Computed values

O3 V1 Y1 [P21/c, No. 14] by r²SCAN+U => electrons per atom (filled shells, Y 4d) 1.2, band centre from the valence band top (filled shells, Y 4d) -4.68 eV, electrons per atom (filled shells, V 3d) 3.1, band centre from the valence band top (filled shells, V 3d) -2.45 eV, electrons per atom (filled shells, O 2p) 5.0, band centre from the valence band top (filled shells, O 2p) -4.17 eV